Simulation summary

r²SCAN+rVV10 gives the (101) surface plane of monoclinic C₁₂H₈N₄S₂ (P2₁/c) a surface energy of 0.13 J/m2. r2SCAN gives the (116) surface plane of tetragonal HfTe (I4₁md) a surface energy of 1.07 J/m2.